Within r2SCAN, Al5Cu3 (space group Cmm2) is found to have a mass per unit volume of 4.846 g/cm³, a mean NN distance of 2.612 angstrom, a lattice parameter along the a axis of 5.433 angstrom, a lattice parameter b of 7.508 angstrom, a length of lattice vector c of 5.469 angstrom and a mean Cu-site bond distance (CN = 12) of 2.687 angstrom. Al5CuNi4 (space group P4/mmm) was studied in r2SCAN, where its phonon-limited basal-plane resistivity at room temperature equals 6.204 μΩ cm, its phonon-limited electrical resistivity ρc at room temperature equals 8.050 μΩ cm, its λ equals 0.265 and its mean free path le of conduction electrons at room temperature equals 17.97 nm. Within HSE06, BeCu2S3SeSn (space group P1) is found to have a calculated E_gap of 1.68 eV. Within AM05, AsBiMg4N6 (space group Cm) is found to have a calculated minimum direct band gap of 1.297 eV. Within SevenNet-0 (machine-learned potential), Ba4PtP (space group P2/m) is found to have a mean atomic volume of 52.0 Å³/atom. In3Rh2Zr3 (space group P-62m) was studied in HSE06 (remark: doubtful: it includes the strain energy of another functional's geometry), where its E_form equals -0.77 eV/atom. Within HSE06, MoB3 (space group R-3m) is found to have an E_form of -0.34 eV/atom. Within HSE06, CdHgS4Zn2 (space group P-42m) is found to have a lattice parameter along the a axis of 5.629 angstrom, a length of lattice vector c of 5.724 angstrom, a mass per unit volume of 5.237 g/cm³, a mean NN distance of 2.412 angstrom, a min. S–1NN distance of 2.369 angstrom and a longest S bond length in the first coordination shell of 2.547 angstrom.